Computed values

RbMnF4 (#14) by r²SCAN+U (remark: the magnetic order is undecided) -> site magnetic moment (max.) 3.29 Bohr magnetons, magnetization 0.50 T, energy gain of the FM state over the most stable alternative spin configuration 0.0 meV per magnetic atom [experiment: RbMnF4 (phase not stated): ordered moment = 2.97 μB (for Mn, 1.5 K, neutron powder diffraction)]
AgBaF5 (#2) by r²SCAN -> magnetic moment 0.00 Bohr magnetons per atom
Cs2AgFeBr6 (#166) by r²SCAN+rVV10 -> E_f -1.24 eV atom⁻¹
NaBeP (P63/mmc) by HSEsol -> theoretical smallest direct gap 2.48 eV, density ρ 2.07 g/cm³, energy relative to competing phases -102 meV per atom